First-principles data

Ti3Pt2Si3 [Cmcm], Ta on the Ti site (15-fold site), 1 in 18 by DFT-HSE06 => substitution energy 0.41 eV